DFT results

InGaZnO<sub>4</sub> (#10), N–Si defect pair (N<sub>O</sub>–Si<sub>Ga</sub>), Ga and Zn arranged in rows, defect of C1 symmetry in the 0 charge state; PBEsol at r2SCAN's lattice; average Si–O bond length over 3 bonds to the defect Si: 1.689 Å; bond length r(N–Si) in the defect centre: 1.714 Å
NH<sub>2</sub>/NH-terminated amorphous Si<sub>3</sub>N<sub>4</sub> (4.3 NH<sub>2</sub>/nm², 4.3 NH/nm²), reaction N-H* + Hf(OtBu)4 → N-Hf(OtBu)3* + tBuOH (Hf(OtBu)4 = tetrakis(tert-butoxo)hafnium), slab cell with a surface area of 2.33 nm²; ωB97M-V//r2SCAN+rVV10 (remark: not checked against measurements; its edge-sharing tetrahedra may be unusually reactive; one patch of a glass that a learned potential made; the slab has a lower form); ΔE<sub>rxn</sub> (separated reactants → adsorbed products): -1.52 eV; net reaction energy with reactants and products at infinite separation: -0.72 eV; energy cost of desorbing the volatile by-product: 0.80 eV